Calculated properties

FeBe3Cd4Sn8P16 (No. 82) by DFT-r2SCAN → mass density 4.49 g/cc, formation energy with respect to competing phases 62 meV per atom, cohesive energy E_c 3.32 eV atom⁻¹
NaAgBi (No. 187) by DFT-r2SCAN (remark: with spin-orbit coupling) → formation energy with respect to competing phases 55 meV per atom